Computed values

Crystal  System  Functional  Remark  Result
SiO2(101) (α-cristobalite, 4.9 single silanols/nm²)  band of the Si-O stretch of OH bonded to Si (mixed with the bend of OH bonded to Si; motion of the slab's own bonds; 8 modes per cell) at the reacting site before the step O-H* + MoCl5 → O-MoCl4* + HCl, cell area 1.6 nm²  DFT (PBEsol)  such values missed their lab check in r2SCAN+rVV10  intensity-weighted band centre (harmonic) 910 cm^-1
(111)-oriented silicon with hydrogen surface termination outside the reaction site  band of the Si-H stretch of SiH bonded to three Si (one mode per cell) at the reacting site after the step BH3(g) → BH2* + H* (at two neighbouring top atoms (bare Si and bare Si)), cell area 1.2 nm²  rev-vdW-DF2  the product may have lower forms  harmonic vibrational frequency 2073 cm^-1